Calculated properties

| crystal | space group | system | method | remark | result |
|---|---|---|---|---|---|
| AlAu4(0 1 0) | Cmmm | 9.7 Å thick layer | HSE06 | - | DOS within ~0.2 eV of E_F 0.282 states/eV per atom |
| Ag2Au3Ba3 | Cmcm | - | PBEsol | without LO-TO splitting | highest-frequency Γ mode without LO–TO splitting 126 cm-1 |
| Ir3Mn | P63/mmc | - | SCAN+rVV10 | not the ground state | V/N 13 Å³ per atom |
| SnAg2BeS4 | I-4 | - | r²SCAN+D3(BJ) | - | effective mass of electrons 0.21 m₀ |